With MACE-MPA-0 (machine-learned potential), we obtain for Mg2LaBiO6 (R3, rhombohedral) (R3 ordered phase, 62% dissimilar pairs) a volume of 13.4 Å3/atom.